Computed values

Calculations on Li₄Y₃PuTe₈ (R3̄m, no. 166) with r²SCAN+rVV10 yield a Pu magnetic moment of 4.95 μB. With r2SCAN meta-GGA, we obtain for Sc3Zr2Al (Cmmm) a Zr magnetic moment of 0.07 μB. Calculations on KCuMnCl₆ (C2, no. 5) with r²SCAN+U+rVV10 yield a Cu magnetic moment of 0.60 μB and a Mn magnetic moment of 3.75 μB. Calculations on Mn₃ICl₇ (Cm, no. 8) with r²SCAN+U+rVV10 yield an I magnetic moment of -0.19 μB. With r²SCAN+U, we obtain for Na₆MnF₈ (Fm3̄m, no. 225) a Mn magnetic moment of 4.23 μB. With r2SCAN meta-GGA, we obtain for Sc8Ti (I4/mmm) a Ti magnetic moment of -1.55 μB. With r2SCAN meta-GGA, we obtain for Co₂NiRh (Pmma, no. 51) a Ni magnetic moment of 0.87 μB and a Rh magnetic moment of 0.92 μB. With r2SCAN meta-GGA, we obtain for Sc6PdSi2 (P-62m) a Pd magnetic moment of 0.09 μB and a Si magnetic moment of -0.05 μB. Calculations on K₃Ce₃PaSe₈ (R3̄m, no. 166) with r²SCAN+rVV10 yield a Ce magnetic moment of 1.01 μB and a Pa magnetic moment of 0.95 μB. With r²SCAN+U, we obtain for BaCaVF₆ (P3̄1c, no. 163) a V magnetic moment of 2.28 μB. Calculations on Ba2Sr3Mg4 (P-3m1) with r2SCAN meta-GGA yield a Ba magnetic moment of 0.04 μB. Calculations on CeMoO₄Cl (P2₁/c, no. 14) with r²SCAN+U yield a Ce magnetic moment of 0.95 μB. Calculations on AgCuMnF₆ (P4₂nm, no. 102) with r²SCAN+U yield an Ag magnetic moment of -0.15 μB, a Cu magnetic moment of -0.75 μB and a Mn magnetic moment of 3.45 μB. Calculations on BaCrPuN₄ (P1̄, no. 2) with r2SCAN meta-GGA yield a Cr magnetic moment of 0.12 μB and a Pu magnetic moment of 3.64 μB. With r²SCAN+U, we obtain for NaMgMoF6 (P-31c) a Mo magnetic moment of 1.76 μB. Calculations on LiTlOs₂O₈ (C2/m, no. 12) with r2SCAN meta-GGA yield an Os magnetic moment of 0.29 μB.